According to r2SCAN, RhSe2 [Pnnm] has a mean Bader charge on rhodium atoms of 0.25 e and a mean Bader charge on selenium atoms of -0.13 e.

According to r2SCAN, orthorhombic PtIr$_{4}$Ca$_{2}$B$_{4}$ [Fmmm, orthorhombic] has a per-atom electron population of the occupied Ir(5d) states of 8.0, an occupied Ir 5d band center relative to the Fermi level of -3.86 eV, a per-atom electron population of the occupied Pt(5d) states of 8.8, an occupied Pt 5d band center relative to the Fermi level of -4.60 eV, a per-atom electron population of the occupied B(2p) states of 2.6 and an occupied B 2p band center relative to the Fermi level of -4.77 eV.

At the r2SCAN level, orthorhombic ZnMg$_{2}$As$_{2}$ [Ibam, orthorhombic] shows a minimum Zn–As interatomic distance of 2.53 angstrom and a minimum Mg–As interatomic distance of 2.67 angstrom.

At the r2SCAN level, monoclinic Ni$_{2}$La$_{5}$Ge$_{5}$ [C2/m, monoclinic] shows a mean Bader charge on lanthanum atoms of 1.41 e, a mean Bader charge on nickel atoms of -0.59 e and a mean Bader charge on germanium atoms of -1.17 e.

According to r2SCAN, trigonal Rb$_{3}$BiP$_{2}$O$_{8}$ [P$\bar{3}$m1, trigonal] has a per-atom electron population of the occupied Rb(4p) states of 6.0, a DOS-weighted average of E − E$_{VBM}$ over occupied Rb 4p states of -9.20 eV, a per-atom electron population of the occupied Bi(6s) states of 1.8, a DOS-weighted average of E − E$_{VBM}$ over occupied Bi 6s states of -7.79 eV, a per-atom electron population of the occupied Bi(6p) states of 1.2 and a DOS-weighted average of E − E$_{VBM}$ over occupied Bi 6p states of -5.39 eV.

According to r2SCAN, CsMgCl3·6H2O [C2/c] has a b-axis hole effective mass of 2.3 m₀, a hole eff. mass (2° from a) of 2.4 m₀ and a hole effective mass m$_{h}$* at 2° from the (001) normal of 3.4 m₀.

According to r²SCAN+rVV10, rhombohedral Np$_{3}$YK$_{4}$Se$_{8}$ [R$\bar{3}$m, rhombohedral] has a μ_0M_s of 0.29 T.

According to r2SCAN, rhombohedral IrHfBa$_{2}$O$_{6}$ [R$\bar{3}$m, rhombohedral] has a Curie point of 214 K, a T$_{ord}$ (mean field) of 308 K, an asymptotic Curie temperature of 272 K and a bandwidth of spin-wave excitations of 272 meV.

According to r2SCAN, tetragonal AlNbZr$_{2}$ [P4/mmm, tetragonal] has a Zr-4d N(E$_{F}$) per eV per Zr atom of 0.93, a Nb-4d N(E$_{F}$) per eV per Nb atom of 1.48 and an Al-3p N(E$_{F}$) per eV per Al atom of 0.58.

At the r2SCAN level, Pd6ZnIn [P4/mmm] (remark: metallic, and in good metals electrons carry most of the heat) shows a K/μ of 5.82, a longitudinal sound velocity v$_{L}$ of 4.28 km s⁻¹, a v$_{t}$ of 1.60 km s⁻¹, an average sound speed v$_{avg}$ of 1.81 km s⁻¹, a θ$_{Debye}$ of 218 K and a minimum lattice thermal conductivity of 0.68 W/(m·K).

According to r2SCAN, tetragonal Cd$_{4}$Mg$_{2}$Sr [I4/mmm, tetragonal] has a CIE L* of 89, a color coordinate a* of -1, a b* value of 1 and a C* value in CIELAB color space of 1.

According to r²SCAN+rVV10, monoclinic SnInCdBr$_{5}$ [C2/c, monoclinic] has a minimum Cd–Br interatomic distance of 2.61 angstrom, a minimum Sn–Br interatomic distance of 2.88 angstrom and a minimum In–Br interatomic distance of 3.09 angstrom.

At the HSE06 level, Bi4SnS7 [P-3m1] shows a computed minimum direct band gap of 1.09 eV, a computed band gap including spin-orbit coupling of 0.46 eV and a computed minimum vertical band gap in the presence of SOC of 0.52 eV.

At the r²SCAN+rVV10 level, monoclinic CuC$_{4}$ONH$_{7}$Cl [C2/m, monoclinic] shows a formation energy from the elements of -0.30 eV per atom.

At the r2SCAN level, monoclinic NpCuSrSe$_{4}$ [P2$_{1}$/m, monoclinic] shows a mean Bader charge on strontium atoms of 1.53 e, a mean Bader charge on copper atoms of 0.36 e, a mean Bader charge on neptunium atoms of 1.84 e and a mean Bader charge on selenium atoms of -0.93 e.

According to r2SCAN, VFeCoSi [F-43m] has a local magnetic moment on Fe of 0.89 μ_B and a local magnetic moment on Co of 1.26 μ_B.

According to r2SCAN, monoclinic Li$_{5}$S$_{2}$Cl [P2$_{1}$/c, monoclinic] has a hole eff. mass (5° from a) of 1.4 m₀, a hole effective mass m$_{h}$* at 5° from the (001) normal of 3.0 m₀ and a b-axis hole effective mass of 5.6 m₀.

At the r2SCAN level, monoclinic Ti$_{2}$Y$_{2}$SiO$_{9}$ [C2/m, monoclinic] shows an atomic volume of 11.5 Å³ per atom.

According to r2SCAN, Y3PdGe2 [Pnma] has an atomic volume of 23.4 Å³ per atom.

According to r2SCAN, orthorhombic Zn$_{9}$Ni$_{2}$Hf$_{3}$ [Immm, orthorhombic] has a plasma frequency of 3.92 eV, a root-mean-square Fermi velocity of 4.72 ×10⁵ m/s, a figure of merit ρ$_{0λ}$ of 16.2 ×10⁻¹⁶ Ω m², a minimum plasma energy ħω_p of 3.01 eV, a maximum plasma frequency of 4.44 eV and a product of resistivity and electron mean free path along the most favourable axis of 13.8 ×10⁻¹⁶ Ω m².

At the r2SCAN level, orthorhombic Zn$_{5}$Pt$_{6}$Mn [Cmmm, orthorhombic] (remark: metallic, and in good metals electrons carry most of the heat) shows a K/μ of 2.72, a longitudinal sound velocity v$_{L}$ of 4.37 km s⁻¹, a v$_{t}$ of 2.17 km s⁻¹, an average sound speed v$_{avg}$ of 2.44 km s⁻¹, a θ$_{Debye}$ of 299 K and a minimum lattice thermal conductivity of 0.82 W/(m·K).

According to r2SCAN, cubic IrMoTaHf [F$\bar{4}$3m, cubic] has a per-atom electron population of the occupied Ir(5d) states of 7.8 and an occupied Ir 5d band center relative to the Fermi level of -4.04 eV.

According to r2SCAN, trigonal Ga$_{2}$Pt$_{2}$YBa [P$\bar{3}$m1, trigonal] has a mean Bader charge on barium atoms of 1.29 e, a mean Bader charge on yttrium atoms of 1.77 e, a mean Bader charge on platinum atoms of -1.58 e and a mean Bader charge on gallium atoms of 0.05 e.

According to r2SCAN, tetragonal GaPd$_{2}$Hf$_{2}$Sb [I$\bar{4}$2d, tetragonal] has a m$_{n}$* parallel to the (001) plane of 0.47 m₀ and an effective electron mass in the c direction of 1.2 m₀.